Computed values

Within r2SCAN, the HfTa<sub>2</sub>Ge<sub>2</sub> (100) surface [P4/mbm, #127] (film 3.5 angstroms in thickness) is found to have an electronic DOS in a window of about ±0.2 eV centered on the Fermi energy of 1.133 states/eV per atom.
Within PBEsol, the MgNi<sub>5</sub>P<sub>2</sub> (010) surface [Immm, #71] (film 15.9 angstroms in thickness) is found to have an electronic DOS in a window of about ±0.2 eV centered on the Fermi energy of 0.601 states/eV per atom.
Within vdW-DF-C09, the SrMgPd<sub>2</sub> (11-20) surface [R-3m, #166] (film 4.5 angstroms in thickness) is found to have an electronic DOS in a window of about ±0.2 eV centered on the Fermi energy of 0.505 states/eV per atom.
A (110) thin film of Ir<sub>2</sub>ZnAl (~13 Å thick, outermost Ir replaced by Co) was studied in PBEsol (remark: doubtful), where its electronic DOS in a window of about ±0.2 eV centered on the Fermi energy equals 0.846 states/eV per atom.